Calculated properties

gaseous TiCl4(OMe2), name: tetrachloro(dimethyl ether)titanium; G0W0@ωB97X-D3(BJ)//ωB97X-D3(BJ) (remark: not checked against measurements); binding energy of occupied level 7 (counted from the highest, with levels of like energy grouped) 13.0 eV; binding energy of occupied level 8 (counted from the highest, with levels of like energy grouped) 13.4 eV; binding energy of occupied level 9 (counted from the highest, with levels of like energy grouped) 14.1 eV; binding energy of occupied level 10 (counted from the highest, with levels of like energy grouped) 14.6 eV; binding energy of occupied level 11 (counted from the highest, with levels of like energy grouped) 15.2 eV; binding energy of occupied level 12 (counted from the highest, with levels of like energy grouped) 17.3 eV
gaseous ZrCl4(NHMe2), name: tetrachloro(dimethylamine)zirconium; G0W0@ωB97X-D3(BJ)//ωB97X-D3(BJ) (remark: not checked against measurements); binding energy of occupied level 7 (counted from the highest, with levels of like energy grouped) 13.3 eV; binding energy of occupied level 8 (counted from the highest, with levels of like energy grouped) 14.3 eV; binding energy of occupied level 9 (counted from the highest, with levels of like energy grouped) 14.6 eV; binding energy of occupied level 10 (counted from the highest, with levels of like energy grouped) 15.1 eV; binding energy of occupied level 11 (counted from the highest, with levels of like energy grouped) 16.4 eV; binding energy of occupied level 12 (counted from the highest, with levels of like energy grouped) 17.0 eV
gaseous AuS, name: gold monosulfide; G0W0@ωB97X-D3(BJ)//ωB97X-D3(BJ) (remark: not checked against measurements); binding energy of occupied level 7 (counted from the highest, with levels of like energy grouped) 12.7 eV; binding energy of occupied level 8 (counted from the highest, with levels of like energy grouped) 13.0 eV; binding energy of occupied level 9 (counted from the highest, with levels of like energy grouped) 13.3 eV; binding energy of occupied level 10 (counted from the highest, with levels of like energy grouped) 20.5 eV; binding energy of occupied level 11 (counted from the highest, with levels of like energy grouped) 21.6 eV
gaseous Ni(MeCp)F, name: fluoro(methylcyclopentadienyl)nickel; G0W0@ωB97X-D3(BJ)//ωB97X-D3(BJ) (remark: not checked against measurements); binding energy of occupied level 7 (counted from the highest, with levels of like energy grouped) 11.2 eV; binding energy of occupied level 8 (counted from the highest, with levels of like energy grouped) 11.6 eV; binding energy of occupied level 9 (counted from the highest, with levels of like energy grouped) 11.8 eV; binding energy of occupied level 10 (counted from the highest, with levels of like energy grouped) 12.1 eV; binding energy of occupied level 11 (counted from the highest, with levels of like energy grouped) 12.5 eV; binding energy of occupied level 12 (counted from the highest, with levels of like energy grouped) 12.9 eV
gaseous W(CO)4(NMe3), name: tetracarbonyl(trimethylamine)tungsten; G0W0@ωB97X-D3(BJ)//ωB97X-D3(BJ) (remark: not checked against measurements); binding energy of occupied level 7 (counted from the highest, with levels of like energy grouped) 14.2 eV; binding energy of occupied level 8 (counted from the highest, with levels of like energy grouped) 14.4 eV; binding energy of occupied level 9 (counted from the highest, with levels of like energy grouped) 14.7 eV; binding energy of occupied level 10 (counted from the highest, with levels of like energy grouped) 15.0 eV; binding energy of occupied level 11 (counted from the highest, with levels of like energy grouped) 15.1 eV; binding energy of occupied level 12 (counted from the highest, with levels of like energy grouped) 15.2 eV
gaseous ZrCl4, name: zirconium tetrachloride; G0W0@ωB97X-D3(BJ)//ωB97X-D3(BJ) (remark: not checked against measurements); binding energy of occupied level 7 (counted from the highest, with levels of like energy grouped) 25.1 eV; binding energy of occupied level 8 (counted from the highest, with levels of like energy grouped) 39.1 eV
gaseous SeH(NCO), name: hydrido(isocyanato)selenium; G0W0@ωB97X-D3(BJ)//ωB97X-D3(BJ); binding energy of occupied level 7 (counted from the highest, with levels of like energy grouped) 16.8 eV; binding energy of occupied level 8 (counted from the highest, with levels of like energy grouped) 17.8 eV
gaseous GeH2(tBu), name: (tert-butyl)dihydridogermanium; G0W0@ωB97X-D3(BJ)//ωB97X-D3(BJ) (remark: not checked against measurements); binding energy of occupied level 7 (counted from the highest, with levels of like energy grouped) 13.3 eV; binding energy of occupied level 8 (counted from the highest, with levels of like energy grouped) 13.9 eV; binding energy of occupied level 9 (counted from the highest, with levels of like energy grouped) 15.0 eV; binding energy of occupied level 10 (counted from the highest, with levels of like energy grouped) 15.2 eV; binding energy of occupied level 11 (counted from the highest, with levels of like energy grouped) 16.9 eV; binding energy of occupied level 12 (counted from the highest, with levels of like energy grouped) 17.3 eV
gaseous IrHCl3, name: trichlorohydridoiridium; G0W0@ωB97X-D3(BJ)//ωB97X-D3(BJ) (remark: not checked against measurements); binding energy of occupied level 7 (counted from the highest, with levels of like energy grouped) 12.1 eV; binding energy of occupied level 8 (counted from the highest, with levels of like energy grouped) 12.5 eV; binding energy of occupied level 9 (counted from the highest, with levels of like energy grouped) 12.7 eV; binding energy of occupied level 10 (counted from the highest, with levels of like energy grouped) 13.0 eV; binding energy of occupied level 11 (counted from the highest, with levels of like energy grouped) 13.6 eV; binding energy of occupied level 12 (counted from the highest, with levels of like energy grouped) 13.9 eV
gaseous SiEt2Cl2, name: dichlorodiethylsilane; G0W0@ωB97X-D3(BJ)//ωB97X-D3(BJ); binding energy of occupied level 7 (counted from the highest, with levels of like energy grouped) 13.2 eV; binding energy of occupied level 8 (counted from the highest, with levels of like energy grouped) 13.8 eV; binding energy of occupied level 9 (counted from the highest, with levels of like energy grouped) 13.9 eV; binding energy of occupied level 10 (counted from the highest, with levels of like energy grouped) 14.5 eV; binding energy of occupied level 11 (counted from the highest, with levels of like energy grouped) 15.5 eV; binding energy of occupied level 12 (counted from the highest, with levels of like energy grouped) 15.9 eV
gaseous Mo(PhEt)(CO)2, name: dicarbonyl(ethylbenzene)molybdenum; G0W0@ωB97X-D3(BJ)//ωB97X-D3(BJ) (remark: not checked against measurements); binding energy of occupied level 7 (counted from the highest, with levels of like energy grouped) 13.3 eV; binding energy of occupied level 8 (counted from the highest, with levels of like energy grouped) 13.5 eV; binding energy of occupied level 9 (counted from the highest, with levels of like energy grouped) 13.8 eV; binding energy of occupied level 10 (counted from the highest, with levels of like energy grouped) 14.3 eV; binding energy of occupied level 11 (counted from the highest, with levels of like energy grouped) 14.6 eV; binding energy of occupied level 12 (counted from the highest, with levels of like energy grouped) 14.6 eV
gaseous HfF(NMe2)2, name: bis(dimethylamido)fluorohafnium; G0W0@ωB97X-D3(BJ)//ωB97X-D3(BJ) (remark: not checked against measurements); binding energy of occupied level 7 (counted from the highest, with levels of like energy grouped) 13.4 eV; binding energy of occupied level 8 (counted from the highest, with levels of like energy grouped) 13.9 eV; binding energy of occupied level 9 (counted from the highest, with levels of like energy grouped) 14.0 eV; binding energy of occupied level 10 (counted from the highest, with levels of like energy grouped) 14.0 eV; binding energy of occupied level 11 (counted from the highest, with levels of like energy grouped) 14.1 eV; binding energy of occupied level 12 (counted from the highest, with levels of like energy grouped) 14.5 eV
gaseous WClBr2, name: dibromochlorotungsten; G0W0@ωB97X-D3(BJ)//ωB97X-D3(BJ) (remark: not checked against measurements); binding energy of occupied level 7 (counted from the highest, with levels of like energy grouped) 12.3 eV; binding energy of occupied level 8 (counted from the highest, with levels of like energy grouped) 13.0 eV; binding energy of occupied level 9 (counted from the highest, with levels of like energy grouped) 13.1 eV; binding energy of occupied level 10 (counted from the highest, with levels of like energy grouped) 13.3 eV; binding energy of occupied level 11 (counted from the highest, with levels of like energy grouped) 14.1 eV; binding energy of occupied level 12 (counted from the highest, with levels of like energy grouped) 24.2 eV
gaseous IrCl4, name: iridium tetrachloride; G0W0@ωB97X-D3(BJ)//ωB97X-D3(BJ) (remark: not checked against measurements); binding energy of occupied level 7 (counted from the highest, with levels of like energy grouped) 12.1 eV; binding energy of occupied level 8 (counted from the highest, with levels of like energy grouped) 12.3 eV; binding energy of occupied level 9 (counted from the highest, with levels of like energy grouped) 12.4 eV; binding energy of occupied level 10 (counted from the highest, with levels of like energy grouped) 13.1 eV; binding energy of occupied level 11 (counted from the highest, with levels of like energy grouped) 13.2 eV; binding energy of occupied level 12 (counted from the highest, with levels of like energy grouped) 13.5 eV
gaseous P(NCO)3, name: tris(isocyanato)phosphine; G0W0@ωB97X-D3(BJ)//ωB97X-D3(BJ); binding energy of occupied level 7 (counted from the highest, with levels of like energy grouped) 17.0 eV; binding energy of occupied level 8 (counted from the highest, with levels of like energy grouped) 17.9 eV; binding energy of occupied level 9 (counted from the highest, with levels of like energy grouped) 19.3 eV
gaseous ZrFCl2, name: dichlorofluorozirconium; G0W0@ωB97X-D3(BJ)//ωB97X-D3(BJ) (remark: not checked against measurements); binding energy of occupied level 7 (counted from the highest, with levels of like energy grouped) 15.9 eV; binding energy of occupied level 8 (counted from the highest, with levels of like energy grouped) 24.7 eV; binding energy of occupied level 9 (counted from the highest, with levels of like energy grouped) 35.1 eV; binding energy of occupied level 10 (counted from the highest, with levels of like energy grouped) 38.1 eV; binding energy of occupied level 11 (counted from the highest, with levels of like energy grouped) 38.9 eV; binding energy of occupied level 12 (counted from the highest, with levels of like energy grouped) 39.6 eV
gaseous TaHF2, name: difluorohydridotantalum; G0W0@ωB97X-D3(BJ)//ωB97X-D3(BJ) (remark: not checked against measurements; a ground state's spin is unsure); binding energy of occupied level 7 (counted from the highest, with levels of like energy grouped) 17.1 eV; binding energy of occupied level 8 (counted from the highest, with levels of like energy grouped) 35.9 eV; binding energy of occupied level 9 (counted from the highest, with levels of like energy grouped) 36.7 eV
gaseous SiFBrI2, name: bromofluorodiiodosilane; G0W0@ωB97X-D3(BJ)//ωB97X-D3(BJ); binding energy of occupied level 7 (counted from the highest, with levels of like energy grouped) 12.8 eV; binding energy of occupied level 8 (counted from the highest, with levels of like energy grouped) 13.0 eV; binding energy of occupied level 9 (counted from the highest, with levels of like energy grouped) 15.5 eV; binding energy of occupied level 10 (counted from the highest, with levels of like energy grouped) 16.6 eV; binding energy of occupied level 11 (counted from the highest, with levels of like energy grouped) 18.8 eV
gaseous GaMeBr, name: bromo(methyl)gallium; G0W0@ωB97X-D3(BJ)//ωB97X-D3(BJ) (remark: not checked against measurements); binding energy of occupied level 7 (counted from the highest, with levels of like energy grouped) 13.7 eV; binding energy of occupied level 8 (counted from the highest, with levels of like energy grouped) 14.5 eV; binding energy of occupied level 9 (counted from the highest, with levels of like energy grouped) 14.6 eV; binding energy of occupied level 10 (counted from the highest, with levels of like energy grouped) 22.6 eV; binding energy of occupied level 11 (counted from the highest, with levels of like energy grouped) 23.4 eV; binding energy of occupied level 12 (counted from the highest, with levels of like energy grouped) 26.7 eV
gaseous Co(OAc)3, name: tris(acetato)cobalt; G0W0@ωB97X-D3(BJ)//ωB97X-D3(BJ) (remark: not checked against measurements); binding energy of occupied level 7 (counted from the highest, with levels of like energy grouped) 12.3 eV; binding energy of occupied level 8 (counted from the highest, with levels of like energy grouped) 13.0 eV; binding energy of occupied level 9 (counted from the highest, with levels of like energy grouped) 13.8 eV; binding energy of occupied level 10 (counted from the highest, with levels of like energy grouped) 14.3 eV; binding energy of occupied level 11 (counted from the highest, with levels of like energy grouped) 14.7 eV; binding energy of occupied level 12 (counted from the highest, with levels of like energy grouped) 15.9 eV
gaseous SiFClBr, name: bromochlorofluorosilyl radical; G0W0@ωB97X-D3(BJ)//ωB97X-D3(BJ) (remark: not checked against measurements); binding energy of occupied level 7 (counted from the highest, with levels of like energy grouped) 14.0 eV; binding energy of occupied level 8 (counted from the highest, with levels of like energy grouped) 15.8 eV; binding energy of occupied level 9 (counted from the highest, with levels of like energy grouped) 16.3 eV; binding energy of occupied level 10 (counted from the highest, with levels of like energy grouped) 16.6 eV; binding energy of occupied level 11 (counted from the highest, with levels of like energy grouped) 19.1 eV; binding energy of occupied level 12 (counted from the highest, with levels of like energy grouped) 24.9 eV
gaseous TaHCl, name: chlorohydridotantalum; G0W0@ωB97X-D3(BJ)//ωB97X-D3(BJ) (remark: not checked against measurements; a ground state's spin is unsure); binding energy of occupied level 7 (counted from the highest, with levels of like energy grouped) 24.7 eV
gaseous GeCl2(NCMe), name: (acetonitrile)dichlorogermanium; G0W0@ωB97X-D3(BJ)//ωB97X-D3(BJ); binding energy of occupied level 7 (counted from the highest, with levels of like energy grouped) 13.8 eV; binding energy of occupied level 8 (counted from the highest, with levels of like energy grouped) 14.6 eV; binding energy of occupied level 9 (counted from the highest, with levels of like energy grouped) 17.0 eV; binding energy of occupied level 10 (counted from the highest, with levels of like energy grouped) 17.1 eV; binding energy of occupied level 11 (counted from the highest, with levels of like energy grouped) 18.5 eV
gaseous CF3OO, name: trifluoromethylperoxyl radical; G0W0@ωB97X-D3(BJ)//ωB97X-D3(BJ) (remark: not checked against measurements); binding energy of occupied level 7 (counted from the highest, with levels of like energy grouped) 17.8 eV; binding energy of occupied level 8 (counted from the highest, with levels of like energy grouped) 18.3 eV; binding energy of occupied level 9 (counted from the highest, with levels of like energy grouped) 18.6 eV; binding energy of occupied level 10 (counted from the highest, with levels of like energy grouped) 21.4 eV; binding energy of occupied level 11 (counted from the highest, with levels of like energy grouped) 21.9 eV; binding energy of occupied level 12 (counted from the highest, with levels of like energy grouped) 24.3 eV